r2SCAN+rVV10 predicts that the etch step (*O)3SiF + NH3(g) → (*O)2SiF(NH2) + *OH (NH3 breaking the Si-O back bond) on α-cristobalite SiO2(101) with 4.9 single silanols per nm² (1.63 nm² cell) has an energy of the highest occupied state of the initial slab, referenced to vacuum of -8.21 eV, a slab LUMO energy vs. vacuum before the reaction step of -1.53 eV and a change in the slab's outward dipole per simulation cell from the unreacted surface to the products before desorption of 0.41 e Å.

r2SCAN+rVV10 predicts that the etch step (*N)2(*NH)Ge(NH2) + HF(g) → (*N)2(*NH)GeF + NH3(g) (HF replacing NH2; Ge in place of the reacting Si atom) on (0001) face of beta-Si3N4 carrying 6.0 NH2 and 6.0 NH groups per square nanometer (cell area 1.50 nm²) has an energy of the highest occupied state of the initial slab, referenced to vacuum of -4.27 eV, a slab LUMO energy vs. vacuum before the reaction step of -0.57 eV, a vacuum-aligned highest occupied level of the product slab, free of gaseous products of -4.50 eV and a vacuum-referenced energy of the slab's lowest unoccupied state after reaction and desorption of any volatile product of -0.60 eV.

r2SCAN+rVV10 gives the etch step (*Si)(*SiH)2SiH + HF(g) → (*SiH)2SiHF + *SiH (HF breaking the Si-Si back bond) on (110) surface of silicon with every outermost atom terminated by a single hydrogen atom (cell area 1.25 nm²) (remark: its k-points omit Γ, so the gap may be too wide) an energy of the highest occupied state of the initial slab, referenced to vacuum of -5.31 eV and a slab LUMO energy vs. vacuum before the reaction step of -3.23 eV.

r2SCAN+rVV10 predicts that the etch step (*C)3SiH + OH(g) → (*C)3Si• + H2O(g) (OH• taking H) on 4H-SiC(0001) surface with each topmost Si atom terminated by one H atom (cell area 0.98 nm²) (remark: on the hexagonally stacked one of this polytype's two terraces) has an energy of the highest occupied state of the initial slab, referenced to vacuum of -6.13 eV, a slab LUMO energy vs. vacuum before the reaction step of -3.29 eV, a vacuum-aligned highest occupied level of the product slab, free of gaseous products of -5.37 eV and a vacuum-referenced energy of the slab's lowest unoccupied state after reaction and desorption of any volatile product of -3.63 eV.

r2SCAN+rVV10 predicts that the etch step (*Ge)2(*SiCl)GeCl + Cl2(g) → (*Ge)2GeCl2 + *SiCl2 (Cl2 breaking the Ge-Si dimer bond) on Cl-covered Si0.5Ge0.5(100) surface (2×1, 1 Cl on each dimer atom) (scission of the 2.47 Å bond at the Ge center initially coordinated by one Cl (2.16 Å), two Ge (2.44, 2.45 Å) and one Si (2.47 Å), 1.22 nm² cell) (remark: its k-points omit Γ, so the gap may be too wide; one random arrangement of the alloy) has an energy of the highest occupied state of the initial slab, referenced to vacuum of -6.30 eV and a slab LUMO energy vs. vacuum before the reaction step of -4.82 eV.

r2SCAN+rVV10 gives monolayer MoS2 with 5.7 S per nm² replaced by Cl (1.40 nm² supercell) (remark: a rebuilt layer, which a real surface needn't reach) a highest occupied state of the slab relative to the vacuum level of -5.35 eV and an E_LUMO − E_vac of the slab of -5.05 eV.

r2SCAN+rVV10 predicts that the etch step *Ga + *NH2 + HF(g) → *Ga-F + NH3(g) (HF turning NH2 into NH3) on GaN(10-10) with each topmost Ga capped by one NH2 and each topmost N by one H (cell area 0.99 nm²) has an energy of the highest occupied state of the initial slab, referenced to vacuum of -5.09 eV, a slab LUMO energy vs. vacuum before the reaction step of -2.53 eV, a vacuum-aligned highest occupied level of the product slab, free of gaseous products of -5.39 eV and a vacuum-referenced energy of the slab's lowest unoccupied state after reaction and desorption of any volatile product of -2.83 eV.

r2SCAN+rVV10 gives the etch step SF4(g) → F (on 1 Ge) + SF3 (on 1 Ge) (SF4 breaking its S-F bond) on unpassivated (100) surface of germanium with p(2×2)-ordered asymmetric dimers (cell area 1.28 nm²) (remark: its k-points omit Γ, so the gap may be too wide) an energy of the highest occupied state of the initial slab, referenced to vacuum of -4.99 eV and a slab LUMO energy vs. vacuum before the reaction step of -4.58 eV.

r2SCAN+rVV10 predicts that an inhibitor layer of benzotriazole (bound by benzotriazole + OH* → C6H4N3* + H2O) on amorphous Al2O3 with 7.2×10¹⁴ OH/cm² (1.11 nm² surface unit cell, packing density 0.9 molecules/nm²) (remark: one patch of a glass that a learned potential made; the slab has a lower form) has a slab HOMO energy vs. vacuum of -6.08 eV and an E_CBM − E_vac of the slab of -2.35 eV.

HSE06-D3(BJ)//r2SCAN+rVV10 gives monoclinic ZrO2(-111), hydroxylated (4.5 bridging OH per nm²) (surface cell area 1.33 nm²) a slab HOMO energy vs. vacuum of -7.22 eV and an E_CBM − E_vac of the slab of -1.67 eV.

HSE06//r2SCAN+rVV10 predicts that initially bare wurtzite ZnO(10-10), after adsorbing 0.7 HCl per nm² (1.34 nm² cell) has a highest occupied state of the slab relative to the vacuum level of -6.86 eV and an E_LUMO − E_vac of the slab of -4.30 eV.

HSE06//r2SCAN+rVV10 gives hydroxylated m-HfO2(-111) (2.3 nm⁻² terminal OH, 2.3 nm⁻² bridging OH) with 3.1 nm⁻² adsorbed HCl (1.31 nm² supercell) (remark: a rebuilt layer, which a real surface needn't reach) a highest occupied state of the slab relative to the vacuum level of -7.89 eV and an E_LUMO − E_vac of the slab of -2.34 eV.

HSE06//r2SCAN+rVV10 predicts that anatase TiO2(101) with 0.9 HBr per nm² adsorbed on the clean surface (1.16 nm² supercell) has a highest occupied state of the slab relative to the vacuum level of -7.81 eV and an E_LUMO − E_vac of the slab of -4.94 eV.